DFT results

Q: What does r²SCAN give for Zr5Rh3 in P63/mcm?
A: The Fermi velocity is 2.60 10⁵ m/s.

Task: estimate the r²SCAN result for Sc3Cd4 in R-3.
Answer: Fermi velocity 3.30 10⁵ m/s